Simulation summary

| Formula | Space group | Theory | Result |
|---|---|---|---|
| CsRb3K2Sb2 | P3m1, No. 156 | r2SCAN+rVV10 | electron effective mass in the ab plane 0.20 m₀; electron effective mass along c 0.17 m₀ |
| SrLa2Se4 | Cmcm, No. 63 | r2SCAN+rVV10 | electron effective mass along a 0.38 m₀; electron effective mass me* along the b direction 0.88 m₀; electron effective mass along c 1.9 m₀ |